AK13 gives InZnAsSe (R3m) an electron effective mass of 0.12 m_e. r2SCAN predicts that NbBiCa2O6 (C2/m) (uniaxial ε_[010] = -3%, ε_⊥ = 0) (remark: doubtful) has an electron effective mass of 0.54 m_e. r2SCAN gives silver aluminum sulfide (P3m1) (applied [1-100]–[0001] shear of +3%) an electron effective mass of 0.22 m_e. LAK predicts that C26H10F2N4S2 (P-1) (external pressure of 1 GPa) has an electron effective mass of 1.25 m_e. PBEsol predicts that chalcostibite copper antimony disulfide (Pnma) (uniaxial strain ∥ [010]: -1.2%) has an electron effective mass of 0.75 m_e. SCAN gives calcium hexafluorosilicate (R-3) an electron effective mass of 0.58 m_e. r2SCAN+SOC predicts that Al5GaInSb7 (R3m) has an electron effective mass of 0.09 m_e. rVV10 predicts that β-O (R-3m) (remark: doubtful) has an electron effective mass of 3.45 m_e.